Formula; Symmetry; Case; Theory; Result
orthorhombic Al4PAs3; No. 25; +1% biaxial strain in the (001) plane; PBEsol; wavenumber of the lowest-lying optical phonon at the Brillouin zone centre (negative if imaginary) 86.50 cm⁻¹
Re2SSeTe2; P3m1; -; r²SCAN+rVV10; electronic DOS in a window of about ±0.2 eV centered on the Fermi energy 0.832 states/eV per atom